Computed values

Compound  Theory  Remark  High-frequency dielectric constant  Density [g/cm³]
amorphous In2O3 (in cells of 150 atoms)  r²SCAN  a learned potential made the glass  4.65  7.01